DFT results

With DFT-PBEsol, we obtain for stishovite (SiO2) (space group P42/mnm) a formation energy of -2.75 eV/atom. In the lab, SiO2 (P42/mnm) shows a formation enthalpy of -874.4 kJ/mol (stishovite, 298 K).
With DFT-PBEsol, we obtain for Cd$_4$CuGaO$_6$ (space group P2/m) (under an applied pressure of 4.5 GPa) a lattice constant a of 5.519 Å, a lattice constant b of 3.204 Å, a lattice constant c of 7.890 Å, a density of 8.085 g/cm³, a mean distance to the nearest neighbour of 2.156 Å and a shortest distance from Ga to its first shell of neighbours of 1.940 Å.